PET-MAD-S 1.6 (machine-learned potential) gives Hf6PtSn [P-3] a transverse speed of sound in a polycrystal of 1.908 km/s and an elastic Debye temperature of 231.8 K. DFT (PBEsol) gives Fe3PdNi12 [P4/mmm, No. 123] a transverse speed of sound in a polycrystal of 3.320 km/s and an elastic Debye temperature of 498.9 K. DFT (PBEsol) predicts that ordered Sr0.5Ba0.5O2 [C2/m, No. 12] has a transverse speed of sound in a polycrystal of 2.770 km/s and an elastic Debye temperature of 373.9 K. DFT (PBEsol) predicts that FeCoAl2 [I4_1/amd, No. 141] has a transverse speed of sound in a polycrystal of 4.368 km/s and an elastic Debye temperature of 642.0 K. hybrid DFT (HSE06) gives CaZn2O3 [Immm] a transverse speed of sound in a polycrystal of 3.253 km/s and an elastic Debye temperature of 479.4 K. PET-OMAD-S+D3(BJ) (machine-learned potential) gives Rh4BiP3S4 [P1, No. 1] (P1 ordering, 42% unlike pairs) a transverse speed of sound in a polycrystal of 3.455 km/s and an elastic Debye temperature of 459.6 K. PET-MAD-S 1.6 (machine-learned potential) gives NbMoWPt2Si6 [P1, No. 1] (P1 ordering, 100% unlike pairs) a transverse speed of sound in a polycrystal of 2.853 km/s and an elastic Debye temperature of 389.5 K. DFT (r2SCAN) gives ordered TiW0.5Mo0.5Co4 [P3m1, No. 156] (remark: doubtful) a transverse speed of sound in a polycrystal of 2.877 km/s and an elastic Debye temperature of 415.8 K. DFT (r2SCAN) gives TaCo [Immm, No. 71] a transverse speed of sound in a polycrystal of 2.484 km/s and an elastic Debye temperature of 343.4 K. DFT (PBEsol) predicts that ordered InSe0.5S0.5 [P2/m, No. 10] has a transverse speed of sound in a polycrystal of 1.873 km/s and an elastic Debye temperature of 214.3 K. DFT (r2SCAN) gives TaCu [P2_1/m, No. 11] (in the TaRh lattice) a transverse speed of sound in a polycrystal of 1.738 km/s and an elastic Debye temperature of 232.6 K. DFT (r2SCAN) gives MnCo4Pd4 [I4/mmm, No. 139] a transverse speed of sound in a polycrystal of 2.485 km/s and an elastic Debye temperature of 350.8 K. DFT (r2SCAN) predicts that Hf3W [Immm] has a transverse speed of sound in a polycrystal of 2.034 km/s and an elastic Debye temperature of 247.3 K. DFT (PBEsol) predicts that CaMnF6 [P312, No. 149] has a transverse speed of sound in a polycrystal of 2.420 km/s and an elastic Debye temperature of 337.7 K. hybrid DFT (HSE06) gives MgCd2SSe2 [Cm] a transverse speed of sound in a polycrystal of 1.972 km/s and an elastic Debye temperature of 220.4 K. DFT (r2SCAN) gives Ta4RhFe3 [P4/mmm, No. 123] a transverse speed of sound in a polycrystal of 2.187 km/s and an elastic Debye temperature of 298.3 K.